Calculated properties

1. tetragonal Mn-Pd-Al compound MnPd3Al4 in P4/mmm, no. 123: r²SCAN+SOC orbital magnetic moment of manganese with spins along c 0.021 Bohr magnetons, orbital moment of Mn for a-axis magnetisation 0.009 Bohr magnetons
2. orthorhombic La-Mg-Co compound LaMg2Co in Cmcm, no. 63: r²SCAN+SOC orbital moment of La for a-axis magnetisation -0.012 Bohr magnetons, m_orb(La) for M ∥ [0 1 −0.23] 0.000 Bohr magnetons, m_orb(Co) for M ∥ [0 1 −0.23] 0.069 Bohr magnetons
3. tetragonal Nb-Co-Ir compound NbCo2Ir in P4/mmm, no. 123: r²SCAN+SOC orbital magnetic moment of niobium with spins along c -0.011 Bohr magnetons, orbital magnetic moment of iridium with spins along c 0.018 Bohr magnetons, orbital moment of Ir for a-axis magnetisation 0.011 Bohr magnetons
4. tetragonal scandium manganese cobalt germanide (ScMnCoGe2) in I-4m2, no. 119: r²SCAN+SOC orbital magnetic moment of scandium with spins along c -0.003 Bohr magnetons, orbital magnetic moment of manganese with spins along c 0.018 Bohr magnetons, orbital moment of Sc for a-axis magnetisation -0.008 Bohr magnetons, orbital moment of Mn for a-axis magnetisation 0.019 Bohr magnetons